Computed values

Task: estimate the r2SCAN meta-GGA result for the point defect N_{i}⁰ in AgSn2TeSe3 (R-3m) (28-site supercell).
Answer: largest displacement of a host atom 1.477 Å

Task: estimate the r2SCAN meta-GGA result for the point defect H_{i}⁰ in zeta-vanadium pentoxide (C2/m) (42-site supercell).
Answer: largest displacement of a host atom 0.166 Å

Q: What does r2SCAN meta-GGA give for the point defect F_{i}⁰ in Zn8SeTe7 (Cm) (32-site supercell)?
A: The largest displacement of a host atom is 0.386 Å.

Task: estimate the r2SCAN meta-GGA result for the point defect H_{i}⁰ in In6ReO12 (R-3) (38-site supercell).
Answer: largest displacement of a host atom 0.325 Å